{"compound": "LiCaMg4Cr4Si5O20(AsO4)", "space_group": "No. 5", "method": "r²SCAN+U", "calculated band gap [eV]": 3.54}
{"compound": "Na2LaInPb4", "space_group": "I4/mmm", "method": "r²SCAN+rVV10", "formation energy [eV per atom]": -0.38}
{"compound": "Hf3Tl2B4", "space_group": "P-6m2", "method": "r2SCAN meta-GGA", "density [g/cm³]": 12.58, "energy above competing phases [meV/atom]": 57, "cohesive energy [eV/atom]": 6.00, "states at Fermi level [per eV per atom]": 0.41}
{"compound": "AlV2O6(OH)", "space_group": "Cmmm", "method": "a fit to the RPA's screening (on r²SCAN's bands)", "inverse range of the screening [Å⁻¹]": 1.13}
{"compound": "Pd3IrTe4", "space_group": "No. 164", "system": "(01-13) surface", "method": "r2SCAN meta-GGA", "surface energy [J/m²]": 0.49}
{"compound": "Ba2Ir3O10", "space_group": "No. 12", "system": "(001) surface", "method": "r2SCAN meta-GGA", "surface energy [J/m²]": 0.79}
{"compound": "chalcopyrite AgInSe2", "space_group": "No. 122", "lab value": "band gap = 1.2 eV (chalcopyrite, direct), band gap = 1.24 eV (chalcopyrite, 300 K), density = 5.81 g/cm³ (chalcopyrite, X-ray)", "method": "HSE06+D3", "calculated least direct gap [eV]": 1.00, "calculated band gap with spin-orbit coupling [eV]": 0.94, "density [g/cm³]": 5.87, "energy above competing phases [meV/atom]": -18}
{"compound": "BaMo3N6", "space_group": "No. 189", "method": "r2SCAN meta-GGA", "remark": "the magnetic order is undecided", "magnetic moment [μB per atom]": 0.00}